{"compound": "non-crystalline InGaZnO4 formed by cooling at 3 kelvin per picosecond", "system": "Zn atom (bonded to 3 O and 1 H; to 4 O without the defect; 2.04 Å from the defect) at interstitial H (charge -1; as H on metal; nearest metals Ga at 1.6 Å, Zn at 2.0 Å, Ga at 2.7 Å, Ga at 2.8 Å and Zn at 3.0 Å)", "method": "LAK on r²SCAN geometries", "remark": "such values missed their lab check; a learned potential made the glass; usually not the lowest form at this charge", "zinc-67 quadrupolar coupling C_Q [MHz]": 38.4}